Simulation summary

TaWMo2Se8, 2D slab
functional: PET-OMat-S (machine-learned potential)
mixing enthalpy ΔH_mix with respect to TaMoSe4 and WMoSe4 in the same 2D structure: -8.645 meV atom⁻¹